Calculated properties

Si(100)(2×1) with two F atoms per dimer (one on each Si), etch step (*Ge)(*Si)SiF2 + HF(g) → (*Ge)SiF3 + *SiH (HF breaking the Si-Si back bond; once the site has reacted with 1 F2; Ge in place of one of the site's Si neighbours), 1.18 nm² cell / HSE06-D3(BJ)//r²SCAN+rVV10 (remark: not checked against measurements) / reactant adsorption energy (negative if bound): -0.26 eV / energy of the product state with respect to the non-interacting reactants: -1.06 eV
F-terminated β-Ga2O3(010) (11.6 F/nm²), ligand transfer F* + SiBr4 → Br* + SiFBr3, which hands Br to a top Ga atom (originally bonded to 3 F and 2 O), 1.37 nm² cell / ωB97M-V//r²SCAN+rVV10 (remark: not checked against measurements; the surface is metastable, as it has a lower form) / adsorption energy before reaction (negative if bound): -0.86 eV / overall reaction energy, separated reactants to separated products: -0.95 eV / reaction energy from the separated reactants to the adsorbed products, before desorption: -1.63 eV / desorption energy (E_des) of the gas-phase product: 0.69 eV / overall reaction energy for the lowest-energy surface structure found, separated reactants to separated products: -1.12 eV
stepped H-terminated 4H-SiC(000-1) surface with bilayer-high steps, reaction SiHCl(g) + H* → SiH2Cl* (insertion in a surface bond) at a surface Si atom at a step's edge, 2.62 nm² cell / r²SCAN+rVV10 (remark: not checked against measurements) / adsorption energy before reaction (negative if bound): -0.93 eV / overall reaction energy, from the separated reactants to the product: -2.18 eV
clean GaAs (110) facet, reaction SiH4(g) → SiH3* + H* (dissociative adsorption; SiH3 goes to the As atom and H to the Ga atom) at two bonded surface atoms (bare Ga and bare As), 1.35 nm² cell / rev-vdW-DF2//r²SCAN+rVV10 (remark: not checked against measurements) / adsorption energy before reaction (negative if bound): -0.29 eV / overall reaction energy, from the separated reactants to the product: -0.50 eV
α-cristobalite SiO2(101) surface with 4.9 single silanols/nm², etch step (*O)3Hf(OH) + HCl(g) → (*O)3HfCl + H2O(g) (HCl replacing OH; Hf in place of the reacting Si atom), 1.63 nm² cell / RPBE//r²SCAN+rVV10 (remark: not checked against measurements; a lower adsorbed state, with the proton already passed, may exist) / reactant adsorption energy (negative if bound): -0.21 eV
β-Si3N4(0001) with a NH2 coverage of 6.0 nm⁻² and a NH coverage of 6.0 nm⁻², etch step (*N)SiF3 + HCOOH(g) → *NH + SiF3(OCHO)(g) (HCOOH breaking the last Si-N back bond; once the site has reacted with 2 HF), 1.50 nm² cell / ωB97M-V//r²SCAN+rVV10 with a CCSD(T) cluster correction (remark: not checked against measurements) / adsorption energy before reaction (negative if bound): -0.67 eV / overall reaction energy, separated reactants to separated products: -0.09 eV / reaction energy from the separated reactants to the adsorbed products, before desorption: -0.74 eV / desorption energy (E_des) of the gas-phase product: 0.65 eV
bare anatase TiO2(101), etch step HCl(g) → Cl (on 1 Ti) + H (on 1 O) (HCl splitting its H-Cl bond, starting over Ti and O), 1.16 nm² cell / r²SCAN+rVV10 (remark: not checked against measurements) / adsorption energy before reaction (negative if bound): -0.59 eV / reaction energy ΔEr from the isolated reactants to the product: -1.08 eV
pristine monoclinic HfO2(001), etch step Cl2(g) → Cl (on 1 Hf and 1 O) + Cl (on 2 Hf) (Cl2 breaking its Cl-Cl bond), 1.06 nm² cell / r²SCAN+rVV10 (remark: not checked against measurements; the surface is metastable, as it has a lower form) / adsorption energy before reaction (negative if bound): -0.81 eV / reaction energy ΔEr from the isolated reactants to the product: -1.99 eV